When WMoSe4 (Pmma) is calculated with r2SCAN+rVV10, the modulus of rigidity (G) is 36 GPa and the E-modulus is 88 GPa.